{"compound": "4H-SiC", "space_group": "P63mc", "system": "Mg on Si's site next to vanadium (V, which isn't a vacancy) on Si's site, 4H polytype, charge -1, Cs symmetry, local vibrational mode: the 4th highest of 5, mostly of atoms other than the defect's Mg, in a phonon gap", "method": "r2SCAN", "remark": "its lab check passed, but had no case like this; the structure may be metastable in r2SCAN", "harmonic isotopic frequency shift on replacing ²⁴Mg with ²⁶Mg at the defect's Mg site [cm⁻¹]": -1.2, "harmonic wavenumber shift on replacing ¹²C with ¹³C at a neighboring site 2.10 Å from the defect Mg atom [cm⁻¹]": -15.7}